Simulation summary

Ba2 La1 O6 Ru1 (R-3), substitutional W impurity at the Ba site, 1 in every 8 substituted
functional: r2SCAN
remark: not the ground state
average distance from the dopant site to its 9 nearest neighbors: 2.405 Å
lattice volume change on a per-atom basis: -0.337 %

Ruddlesden-Popper Ba2ZrO4, substitutional Hf impurity at the Ba site, 1 in every 10 substituted
functional: r2SCAN
average distance from the dopant site to its 9 nearest neighbors: 2.687 Å
lattice volume change on a per-atom basis: -1.560 %

As1 Cd1 Na1 (Pnma), substitutional Sn impurity at the As site, 25% Sn doping
functional: r2SCAN
average distance from the dopant site to its 9 nearest neighbors: 3.094 Å
lattice volume change on a per-atom basis: 4.447 %

Fe1 La2 Na1 O6 (R-3), substitutional Zr impurity at the La site, 1 in every 6 substituted
functional: r2SCAN
remark: doubtful: the result may have an error that comes from the set-up or the analysis
average distance from the dopant site to its 9 nearest neighbors: 2.481 Å

Ba3 Hf2 O7 (I4/mmm), substitutional Y impurity at the Ba site (9-fold site), 1 in every 6 substituted
functional: r2SCAN
remark: doubtful: the result may have an error that comes from the set-up or the analysis
average distance from the dopant site to its 9 nearest neighbors: 2.748 Å

CaMg5Ga2 (Immm), Ge substituting for Ga, 1 in 6
functional: r2SCAN
average distance from the dopant site to its 9 nearest neighbors: 2.897 Å
lattice volume change on a per-atom basis: -0.456 %

Nb1 P2 Si2 Ta1 (P4mm), substitutional C impurity at the P site (next to 4 Nb, 4 P and 1 Ta), 1 in every 16 substituted
functional: r2SCAN
remark: doubtful: the result may have an error that comes from the set-up or the analysis
average distance from the dopant site to its 9 nearest neighbors: 2.742 Å

Cu1 Fe1 O3 S1 Sr2 (P4/nmm), substitutional Y impurity at the Sr site (9-fold site), 12.5% Y doping
functional: r2SCAN
remark: doubtful: the result may have an error that comes from the set-up or the analysis
average distance from the dopant site to its 9 nearest neighbors: 2.594 Å

Ag2 Mg13 (P-1), substitutional Cu impurity at the Ag site, 1 in every 6 substituted
functional: r2SCAN
average distance from the dopant site to its 9 nearest neighbors: 2.861 Å
lattice volume change on a per-atom basis: -0.617 %

Ag1 Mg5 Zn2 (I4/mcm), substitutional Cd impurity at the Zn site, 25% Cd doping
functional: r2SCAN
average distance from the dopant site to its 9 nearest neighbors: 2.861 Å
lattice volume change on a per-atom basis: 2.332 %